Computed values

With r2SCAN on HSE06 geometries, we obtain for the Al-B pair ($\mathrm{Al_{Si}}$–$\mathrm{B_{Si}}$) in diamond cubic Si (charge -1, spin 1/2, about C3v symmetry, nucleus: Si with 4 Si at 2.36 to 2.40 Å, 3.61 Å from the atom with the most spin, mean of 3 alike) (remark: probably depends on the cell's size) a net spin on the atom (in its Voronoi cell) of 0.040 electrons.

Calculations on the gas-phase protolysis SiHCl3 + HCOOH → SiHCl2OCHO + HCl with transition-state theory with Eckart tunneling on r2SCAN-D4//ωB97X-D3(BJ) (remark: the same calculation in ωB97M-V missed its lab check on rates) yield a log10 of the rate constant in cm³ molecule⁻¹ s⁻¹ (100 °C, high-pressure limit) of -23.4, a log10 of the rate constant in cm³ molecule⁻¹ s⁻¹ (200 °C, high-pressure limit) of -21.6, a log10 of the rate constant in cm³ molecule⁻¹ s⁻¹ (300 °C, high-pressure limit) of -20.4 and a log10 of the rate constant in cm³ molecule⁻¹ s⁻¹ (400 °C, high-pressure limit) of -19.5.